SnNiF₆ [#148]
functional: SevenNet-l3i5 (machine-learned potential)
remark: without LO-TO splitting
highest-frequency Γ mode without LO–TO splitting: 572 cm⁻¹

LaKGeF₆ [#143]
functional: hybrid DFT (HSE06)
remark: without LO-TO splitting
highest-frequency Γ mode without LO–TO splitting: 445 cm⁻¹